Calculated properties

compound & space group & method & result \\
\hline
MgPtZn$_{2}$ & #139 & PBEsol + spin-orbit coupling & plasma energy ħω_p 6.4 eV; r.m.s. band velocity at the Fermi level 1.00 ×10⁶ m/s; logarithmic average phonon frequency ω$_{log}$ 12 meV; Allen–Dynes root-mean-square phonon frequency ω$_{2}$ 16 meV; λ⟨ω²⟩ 69 meV²; phonon energy at 50% of the integrated e-ph coupling strength λ 11 meV \\
TaRu3 & I4/mmm & PBEsol + spin-orbit coupling & plasma energy ħω_p 5.9 eV; r.m.s. band velocity at the Fermi level 0.44 ×10⁶ m/s; D(E$_{F}$) including both spins 1.00 per eV per atom; electron-phonon interaction constant λ$_{el}$-ph 0.67; electron–phonon transport coupling constant λ$_{tr}$ 0.67; median phonon energy weighted by α_tr²F(ω)/ω 18 meV \\
MnNb$_{3}$S$_{6}$ & #182 & PBEsol & Drude plasma energy ħω_p in the majority-spin channel 1.3 eV; density of states at the Fermi energy in the majority spin channel 0.34 per eV per atom; electron-phonon coupling strength in the majority-spin channel 0.56; transport e-ph coupling strength of majority-spin electrons 0.61; plasma frequency of the minority-spin carriers 0.70 eV; density of states at the Fermi energy in the minority spin channel 0.025 per eV per atom \\
Hf2AlN MAX phase & P63/mmc & PBEsol + spin-orbit coupling & a-axis plasma energy 4.3 eV; c-axis plasma frequency 3.6 eV \\
Y$_{2}$GaP & #63 & r2SCAN & plasma energy ħω_p 2.9 eV; r.m.s. band velocity at the Fermi level 0.43 ×10⁶ m/s; logarithmic average phonon frequency ω$_{log}$ 16 meV; Allen–Dynes root-mean-square phonon frequency ω$_{2}$ 19 meV; λ⟨ω²⟩ 110 meV²; phonon energy at 50% of the integrated e-ph coupling strength λ 17 meV \\
C15 GdFe$_{2}$ & - & PBEsol & Drude plasma energy ħω_p in the majority-spin channel 2.6 eV; density of states at the Fermi energy in the majority spin channel 0.42 per eV per atom; electron-phonon coupling strength in the majority-spin channel 0.36; transport e-ph coupling strength of majority-spin electrons 0.36; plasma frequency of the minority-spin carriers 2.6 eV; density of states at the Fermi energy in the minority spin channel 0.51 per eV per atom \\
SrNi$_{2}$P$_{4}$ & #70 & r2SCAN & a-axis plasma energy 2.8 eV; Drude plasma frequency along b 3.4 eV; c-axis plasma frequency 2.5 eV \\
CaMg$_{2}$Au & #63 & r2SCAN & plasma energy ħω_p 4.7 eV; r.m.s. band velocity at the Fermi level 0.66 ×10⁶ m/s; D(E$_{F}$) including both spins 0.46 per eV per atom; electron-phonon interaction constant λ$_{el}$-ph 0.25; electron–phonon transport coupling constant λ$_{tr}$ 0.25; median phonon energy weighted by α_tr²F(ω)/ω 16 meV \\
ScSn$_{2}$ & #141 & r2SCAN & a-axis plasma energy 4.9 eV; c-axis plasma frequency 2.9 eV \\
cubic perovskite ScRh$_{3}$B & - & r2SCAN & plasma energy ħω_p 3.7 eV; r.m.s. band velocity at the Fermi level 0.33 ×10⁶ m/s; logarithmic average phonon frequency ω$_{log}$ 17 meV; Allen–Dynes root-mean-square phonon frequency ω$_{2}$ 24 meV; λ⟨ω²⟩ 190 meV²; phonon energy at 50% of the integrated e-ph coupling strength λ 16 meV \\
Zr$_{4}$N$_{5}$ & #12 & r2SCAN & plasma energy ħω_p 2.8 eV; r.m.s. band velocity at the Fermi level 0.41 ×10⁶ m/s; logarithmic average phonon frequency ω$_{log}$ 34 meV; Allen–Dynes root-mean-square phonon frequency ω$_{2}$ 44 meV; λ⟨ω²⟩ 1300 meV²; phonon energy at 50% of the integrated e-ph coupling strength λ 40 meV \\
β-LiSn & - & r2SCAN & plasma energy ħω_p 4.9 eV; r.m.s. band velocity at the Fermi level 0.91 ×10⁶ m/s; D(E$_{F}$) including both spins 0.23 per eV per atom; electron-phonon interaction constant λ$_{el}$-ph 0.45; electron–phonon transport coupling constant λ$_{tr}$ 0.44; median phonon energy weighted by α_tr²F(ω)/ω 9.6 meV \\
Ta$_{3}$B$_{2}$ & #127 & r2SCAN & plasma energy ħω_p 4.8 eV; r.m.s. band velocity at the Fermi level 0.66 ×10⁶ m/s; logarithmic average phonon frequency ω$_{log}$ 27 meV; Allen–Dynes root-mean-square phonon frequency ω$_{2}$ 37 meV; λ⟨ω²⟩ 280 meV²; phonon energy at 50% of the integrated e-ph coupling strength λ 23 meV \\
W2C & Pbcn & PBEsol + spin-orbit coupling & plasma energy ħω_p 4.3 eV; r.m.s. band velocity at the Fermi level 0.41 ×10⁶ m/s; D(E$_{F}$) including both spins 0.53 per eV per atom; electron-phonon interaction constant λ$_{el}$-ph 0.72; electron–phonon transport coupling constant λ$_{tr}$ 0.72; median phonon energy weighted by α_tr²F(ω)/ω 16 meV \\
B33 HfPt & - & r2SCAN & plasma energy ħω_p 4.1 eV; r.m.s. band velocity at the Fermi level 0.55 ×10⁶ m/s; logarithmic average phonon frequency ω$_{log}$ 9.3 meV; Allen–Dynes root-mean-square phonon frequency ω$_{2}$ 12 meV; λ⟨ω²⟩ 43 meV²; phonon energy at 50% of the integrated e-ph coupling strength λ 12 meV \\
BaPd$_{3}$Ag$_{2}$ & #191 & r2SCAN & a-axis plasma energy 3.5 eV; c-axis plasma frequency 4.2 eV \\
PtGe2 & Pnnm & PBEsol + spin-orbit coupling & plasma energy ħω_p 3.9 eV; r.m.s. band velocity at the Fermi level 0.57 ×10⁶ m/s; D(E$_{F}$) including both spins 0.32 per eV per atom; electron-phonon interaction constant λ$_{el}$-ph 0.38; electron–phonon transport coupling constant λ$_{tr}$ 0.37; median phonon energy weighted by α_tr²F(ω)/ω 13 meV \\
BaMg$_{2}$Si$_{2}$ & #139 & r2SCAN & plasma energy ħω_p 2.0 eV; r.m.s. band velocity at the Fermi level 0.49 ×10⁶ m/s; D(E$_{F}$) including both spins 0.15 per eV per atom; electron-phonon interaction constant λ$_{el}$-ph 0.21; electron–phonon transport coupling constant λ$_{tr}$ 0.24; median phonon energy weighted by α_tr²F(ω)/ω 18 meV \\
YZnSn$_{2}$ & #129 & PBEsol + spin-orbit coupling & plasma energy ħω_p 4.9 eV; r.m.s. band velocity at the Fermi level 0.72 ×10⁶ m/s; D(E$_{F}$) including both spins 0.40 per eV per atom; electron-phonon interaction constant λ$_{el}$-ph 0.67; electron–phonon transport coupling constant λ$_{tr}$ 0.69; median phonon energy weighted by α_tr²F(ω)/ω 7.3 meV \\
Zr$_{4}$C$_{3}$ & #12 & r2SCAN & plasma energy ħω_p 3.3 eV; r.m.s. band velocity at the Fermi level 0.44 ×10⁶ m/s; D(E$_{F}$) including both spins 0.31 per eV per atom; electron-phonon interaction constant λ$_{el}$-ph 0.32; electron–phonon transport coupling constant λ$_{tr}$ 0.34; median phonon energy weighted by α_tr²F(ω)/ω 30 meV \\
ZrGeTe & #129 & r2SCAN & plasma energy ħω_p 3.4 eV; r.m.s. band velocity at the Fermi level 0.72 ×10⁶ m/s; logarithmic average phonon frequency ω$_{log}$ 16 meV; Allen–Dynes root-mean-square phonon frequency ω$_{2}$ 21 meV; λ⟨ω²⟩ 81 meV²; phonon energy at 50% of the integrated e-ph coupling strength λ 22 meV \\
BaSrAl$_{2}$Ge$_{2}$ & #164 & r2SCAN & a-axis plasma energy 3.9 eV; c-axis plasma frequency 2.7 eV \\
terbium nickel boride TbNi4B & P6/mmm & r2SCAN & a-axis plasma energy 2.9 eV; c-axis plasma frequency 4.9 eV \\
DyCuCd & #189 & r2SCAN & plasma energy ħω_p 4.3 eV; r.m.s. band velocity at the Fermi level 0.53 ×10⁶ m/s; D(E$_{F}$) including both spins 0.50 per eV per atom; electron-phonon interaction constant λ$_{el}$-ph 0.33; electron–phonon transport coupling constant λ$_{tr}$ 0.35; median phonon energy weighted by α_tr²F(ω)/ω 11 meV \\
Li$_{2}$IrIn & #216 & r2SCAN & plasma energy ħω_p 6.2 eV; r.m.s. band velocity at the Fermi level 0.87 ×10⁶ m/s; D(E$_{F}$) including both spins 0.29 per eV per atom; electron-phonon interaction constant λ$_{el}$-ph 0.27; electron–phonon transport coupling constant λ$_{tr}$ 0.26; median phonon energy weighted by α_tr²F(ω)/ω 9.0 meV \\
BaAu & #62 & PBEsol + spin-orbit coupling & plasma energy ħω_p 2.4 eV; r.m.s. band velocity at the Fermi level 0.35 ×10⁶ m/s; logarithmic average phonon frequency ω$_{log}$ 6.8 meV; Allen–Dynes root-mean-square phonon frequency ω$_{2}$ 7.9 meV; λ⟨ω²⟩ 19 meV²; phonon energy at 50% of the integrated e-ph coupling strength λ 6.9 meV \\
ZrTaC2 & R-3m & r2SCAN & plasma energy ħω_p 6.2 eV; r.m.s. band velocity at the Fermi level 0.81 ×10⁶ m/s; D(E$_{F}$) including both spins 0.27 per eV per atom; electron-phonon interaction constant λ$_{el}$-ph 0.58; electron–phonon transport coupling constant λ$_{tr}$ 0.71; median phonon energy weighted by α_tr²F(ω)/ω 25 meV \\
Hf$_{2}$Se (dihafnium selenide) & #194 & PBEsol + spin-orbit coupling & plasma energy ħω_p 2.3 eV; r.m.s. band velocity at the Fermi level 0.33 ×10⁶ m/s; logarithmic average phonon frequency ω$_{log}$ 12 meV; Allen–Dynes root-mean-square phonon frequency ω$_{2}$ 14 meV; λ⟨ω²⟩ 48 meV²; phonon energy at 50% of the integrated e-ph coupling strength λ 12 meV \\
La$_{2}$YO$_{3}$ & #164 & r2SCAN & a-axis plasma energy 4.6 eV; c-axis plasma frequency 4.9 eV \\
NbSn$_{2}$ & #70 & r2SCAN & plasma energy ħω_p 3.3 eV; r.m.s. band velocity at the Fermi level 0.42 ×10⁶ m/s; logarithmic average phonon frequency ω$_{log}$ 5.9 meV; Allen–Dynes root-mean-square phonon frequency ω$_{2}$ 9.9 meV; λ⟨ω²⟩ 130 meV²; phonon energy at 50% of the integrated e-ph coupling strength λ 4.7 meV \\
SrAuAl6 & P4/mmm & PBEsol + spin-orbit coupling & plasma energy ħω_p 4.2 eV; r.m.s. band velocity at the Fermi level 0.76 ×10⁶ m/s; D(E$_{F}$) including both spins 0.23 per eV per atom; electron-phonon interaction constant λ$_{el}$-ph 0.25; electron–phonon transport coupling constant λ$_{tr}$ 0.25; median phonon energy weighted by α_tr²F(ω)/ω 21 meV \\
TaNb$_{2}$Sn & #131 & r2SCAN & a-axis plasma energy 3.5 eV; c-axis plasma frequency 3.7 eV \\